Simulation summary

crystal & case & functional & remark & result \\
\hline
amorphous Al2O3 with 7.2 OH per 100 Å² of surface & reaction MoCl5 → MoCl4* + Cl* at a full inhibitor layer of trichloro(propyl)silane (bound by Si(nPr)Cl3 + H* → SiC3H7Cl2* + HCl; 2.7 per nm²), 1.11 nm² supercell, gas pressure 10 Pa & transition-state theory on r²SCAN+rVV10 & not checked against measurements; from a constrained structure, not a true saddle; one patch of a glass that a learned potential made; the slab has a lower form; with estimated vibrations & log10 of the attempt frequency for reaction from the adsorbed state in s⁻¹ at 400 °C 10.3; decadic logarithm of the rate coefficient in s⁻¹ for reaction out of the adsorbed state at 400 °C -1.0 \\
bare Ru(0001) & reaction Ru(chd)(CO)3 → C9H7O3Ru* + H* (by C-H scission; Ru(chd)(CO)3 = tricarbonyl(1,3-cyclohexadiene)ruthenium) at a full inhibitor layer of 3-hexyne (bound by hexyne → C6H9* + ½ H2; 3.2 per nm²), 1.57 nm² cell, gas at 10 Pa & transition-state theory on r²SCAN+rVV10 & not checked against measurements; an unconfirmed saddle; the inhibitors move aside, over an unknown barrier; with estimated vibrations & log10 of the attempt frequency for reaction from the adsorbed state in s⁻¹ at 250 °C 10.2; decadic logarithm of the rate coefficient in s⁻¹ for reaction out of the adsorbed state at 250 °C -7.2 \\
bare TiN(100) & reaction Ru(chd)(CO)3 → Ru(chd)(CO)2* + CO* (Ru(chd)(CO)3 = tricarbonyl(1,3-cyclohexadiene)ruthenium) at a full inhibitor layer of butylphosphonic acid (bound by BuPO3H2 → PC4H10O3* + ½ H2; 5.6 per nm²), 1.78 nm² cell, gas at 10 Pa & transition-state theory on r²SCAN+rVV10 & not checked against measurements; a surface atom is drawn up, over an unknown barrier; from a constrained structure, not a true saddle; its electronic state is in doubt; with estimated vibrations & log10 of the attempt frequency for reaction from the adsorbed state in s⁻¹ at 250 °C 11.3; decadic logarithm of the rate coefficient in s⁻¹ for reaction out of the adsorbed state at 250 °C -72.2 \\
amorphous HfO2 with 6.7 OH per 100 Å² of surface & reaction O-H* + HfI4 → O-HfI3* + HI at a full inhibitor layer of aniline (bound by aniline + OH* → C6H6N* + H2O; 4.2 per nm²), 1.19 nm² supercell, gas pressure 10 Pa & transition-state theory on r²SCAN+rVV10 & not checked against measurements; a higher saddle may lie on the way; one patch of a glass that a learned potential made; with estimated vibrations & log10 of the attempt frequency for reaction from the adsorbed state in s⁻¹ at 250 °C 12.0; decadic logarithm of the rate coefficient in s⁻¹ for reaction out of the adsorbed state at 250 °C -13.0 \\
amorphous SiO2 with 4.1 OH per 100 Å² of surface & reaction O-H* + HfCpCl3 → O-HfCl3* + CpH (HfCpCl3 = trichloro(cyclopentadienyl)hafnium) at a full inhibitor layer of bis(dimethylamino)dimethylsilane (bound by SiMe2(NMe2)2 + H* → SiC4H12N* + C2H7N; 2.1 per nm²), less one molecule per cell,, 1.45 nm² supercell, gas pressure 10 Pa & transition-state theory on r²SCAN+rVV10 & not checked against measurements; one patch of a glass that a learned potential made; the reference layer relaxed to a lower form; the slab has a lower form; with estimated vibrations & log10 of the attempt frequency for reaction from the adsorbed state in s⁻¹ at 250 °C 11.4; decadic logarithm of the rate coefficient in s⁻¹ for reaction out of the adsorbed state at 250 °C -2.8 \\
bare Cu(111) & reaction CoCp2 → C10H9Co* + H* (by C-H scission; CoCp2 = bis(cyclopentadienyl)cobalt) at a full inhibitor layer of aniline (bound by aniline → C6H6N* + ½ H2; 5.4 per nm²), 1.48 nm² cell, gas at 10 Pa & transition-state theory on r²SCAN+rVV10 & not checked against measurements; a structure isn't fully relaxed; a surface atom is drawn up, over an unknown barrier; from a constrained structure, not a true saddle; with estimated vibrations & log10 of the attempt frequency for reaction from the adsorbed state in s⁻¹ at 250 °C 11.2; decadic logarithm of the rate coefficient in s⁻¹ for reaction out of the adsorbed state at 250 °C -16.9 \\
clean molybdenum (110) surface & reaction MoOF4 → MoF4* + O* at a full inhibitor layer of aniline (bound by aniline → C6H6N* + ½ H2; 2.6 per nm²), 1.54 nm² supercell, gas pressure 10 Pa & transition-state theory on r²SCAN+rVV10 & not checked against measurements; an unconfirmed saddle; each molecule is taken to wait as the bound ion; the adsorbed precursor is ionized, so this holds only at about one per cell; with estimated vibrations & log10 of the attempt frequency for reaction from the adsorbed state in s⁻¹ at 400 °C 12.0; decadic logarithm of the rate coefficient in s⁻¹ for reaction out of the adsorbed state at 400 °C 3.7 \\
bare W(110) & reaction [S]* + Ta(NMe2)5 → NMe2* + [S]Ta(NMe2)4 (Ta(NMe2)5 = pentakis(dimethylamido)tantalum) at a full inhibitor layer of butanethiol (bound by BuSH → C4H9* + S* + ½ H2; 2.7 per nm²), 1.48 nm² cell, gas at 10 Pa & transition-state theory on r²SCAN+rVV10 & not checked against measurements; with estimated vibrations & log10 of the attempt frequency for reaction from the adsorbed state in s⁻¹ at 250 °C 9.6; decadic logarithm of the rate coefficient in s⁻¹ for reaction out of the adsorbed state at 250 °C -16.8 \\